First-principles data

| Crystal | Symmetry | Case | Method | Remark | Result |
|---|---|---|---|---|---|
| ordered Ge$_{0.1}$Si$_{0.9}$ | No. 8 | 6 GPa | r²SCAN | - | directionally averaged hole effective mass (harmonic mean) 0.217 mₑ |
| GeSi$_{2}$N$_{4}$ | No. 6 | biaxially strained by +1.2% in the (100) plane | GGA-PBE | - | directionally averaged hole effective mass (harmonic mean) 1.155 mₑ; average in-plane normal stress (+ tensile, − compressive) 4.811 GPa |
| K2NaAlF6 | Fm-3m | -1% biaxial strain in the (111) plane | GGA-PBE | doubtful | directionally averaged hole effective mass (harmonic mean) 3.942 mₑ |
| InYN$_{2}$ | No. 166 | - | mBJ | - | directionally averaged hole effective mass (harmonic mean) 0.721 mₑ |